According to rMS-RPBEl, Hg2Al (space group P63mc) has a volume of 22.7 Å³/atom.
At the GGA-PBEsol level, C2 Mo3 N2 Ta1 (space group P3m1, #156) shows a volume of 10.3 Å³/atom.
According to r²SCAN, As1 P1 Pd1 Rb2 (space group P2_1/m, #11) ((001) plane strained biaxially by +2.4%) has a volume of 30.5 Å³/atom.
At the SCAN+rVV10 level, Hf1 Nb8 (space group I4/mmm, #139) shows a volume of 18.1 Å³/atom.
According to PET-MAD-S 1.6 (machine-learned potential), C2 Ge1 Si9 (space group P3m1, #156) has a volume of 17.0 Å³/atom.
At the revPBE0 level, HgZn3STe3 (space group P3m1) shows a volume of 28.7 Å³/atom.
At the PET-OMat-S (machine-learned potential) level, ZrCdNAs (space group R-3m) shows a volume of 18.2 Å³/atom.
At the r2SCAN+rVV10 level, Bi2Sc2STe5 (space group R3m) shows a volume of 30.8 Å³/atom.